Simulation summary

1. ZrHfSiO6 in P3m1: MACE-MPA-0 (machine-learned potential) formation energy from the elements -2.96 eV atom⁻¹
2. ZrTiCN in R3m: DFT (PBEsol) formation energy from the elements -1.42 eV atom⁻¹
3. Cd2SnGeO6 in R3: r2SCAN meta-GGA (remark: doubtful: it includes the strain energy of another functional's geometry) formation energy from the elements -1.62 eV atom⁻¹
4. AlLuO3 in P3m1: MACE-MPA-0 (machine-learned potential) formation energy from the elements -3.28 eV atom⁻¹